Q: What does r²SCAN+rVV10 give for the etch step (*Si)2(*SiCl)SiCl + H2O(g) + H2O(g) → (*Si)2(*SiCl)Si(OH) + HCl(g) + H2O(g) (H2O replacing Cl, with a second H2O as the proton's relay) on Si(100)-2×1 with the dangling bond of every dimer atom saturated by one Cl (simulation box with 1.18 nm² in-plane area) (remark: this method missed its lab check on barriers)?
A: The forward barrier from the adsorbed state is 0.16 eV, the TS energy relative to isolated reactants is -0.40 eV, the reverse activation energy relative to the adsorbed products is 0.34 eV and the ΔE_overall (maximum of later-state minus earlier-state energy, incl. desorption) is 0.85 eV.

Task: estimate the rev-vdW-DF2//r²SCAN+rVV10 result for the reaction tBuCOOH → O2CtBu* + H* (by O-H scission, opening one of the surface's Si-O bonds; tBuCOOH = pivalic acid) on amorphous SiO2 with 4.1 OH per nm² (1.45 nm² cell) (remark: r2SCAN+rVV10 missed its lab check on barriers; one patch of a glass that a learned potential made; the slab has a lower form).
Answer: activation energy Ea referenced to the adsorbed state 1.47 eV and ETS relative to the separated reactants 0.23 eV